Calculated properties

Calculations on the (N(O)–Vac(O)) defect complex in cubic yttrium(III) oxide (defect charge -1, C1 point symmetry) with DFT (r2SCAN) yield an average distance between the defect N atom and 3 neighboring Y atoms of 2.225 angstrom and a net μ_spin of 0 μ_B.